{"formula": "Hf2V3Pt", "sg": "R-3m", "xc": "r2SCAN", "ρ_ab (phonon-limited, 300 K) [uOhm cm]": 39.76, "phonon resistivity ρ_ph parallel to c at T = 300 K [uOhm cm]": 74.35, "electron-phonon coupling strength λ": 0.472, "electronic mean free path at T = 300 K [nm]": 3.466}
{"formula": "CsRbLi4BiSb", "sg": "Pmm2", "xc": "HSE06", "D_calc [g/cm^3]": 3.788, "nearest-neighbor distance averaged over all atoms [Å]": 3.002, "lattice parameter a [Å]": 4.834, "lattice parameter b [Å]": 7.526, "c [Å]": 6.951, "average distance d_avg from Sb to the 6 nearest atoms [Å]": 2.808}